Calculated properties

- CaCu5-type GdCo₅, -4.5% uniaxial strain along [0001]: LAK DOS near EF (about ±0.2 eV) 1.133 states/eV per atom, spin polarization around the Fermi energy -65.43 %, largest on-site spin moment 6.536 Bohr magnetons
- LaPt2GeSi (space group Pmm2), +4.5% biaxial strain in the (100) plane: PBEsol computed E_gap 0.00 eV
- La₂TiMnO₆ (space group Fm3̄m): MS2 DOS near EF (about ±0.2 eV) 0.284 states/eV per atom, spin polarization around the Fermi energy -96.35 %, largest on-site spin moment 1.365 Bohr magnetons
- GaIn₂BN₄ (space group P3m1): GW (G₀W₀@PBE) computed direct band gap 0.980 eV